triclinic F6InPd in P-1, No. 2, +2.4% [100] uniaxial strain by GGA-PBEsol -> theoretical band gap 0.00 eV
cubic ZrCuF6 in Fm-3m by r²SCAN -> spin polarisation near the Fermi level -100 %, largest spin moment on one atom 0.816 μB
trigonal Hf2S4Se2Sn in P3m1, No. 156 by LDA -> volume 22.0 Å³ per atom
GaAlBAs3 in Cm by GGA-PBEsol -> volume 19.4 Å³ per atom